Crystal, Symmetry, Case, Functional, Density of states within about 0.2 eV of the Fermi level [states/eV per atom], Mean Fermi velocity [10⁵ m/s], Spin polarisation near the Fermi level [%], Largest spin moment on one atom [μB]
CoAl, R-3m, uniaxially strained by +0.75% along [11-20], DFT (PBE), 0.861, 3.543, -29.99, 0.683